{"formula": "rhombohedral SrCa2MgAu4", "sg": "R-3m", "case": "(10-10) slab, slab thickness = 4.3 Å", "xc": "PBEsol", "work function φ [eV]": 2.62}
{"formula": "SrRhBi", "sg": "P21/m", "case": "(010) surface, 9.0 Å film", "xc": "WC", "work function φ [eV]": 3.58}
{"formula": "tetragonal TaIrZn2", "sg": "I-4m2", "case": "(100) slab, slab thickness = 6.3 Å", "xc": "r2SCAN", "work function φ [eV]": 4.65}
{"formula": "Zr2O", "sg": "P42/mnm", "case": "(001) surface, 6.5 Å film", "xc": "vdW-DF3-opt2", "work function φ [eV]": 3.52}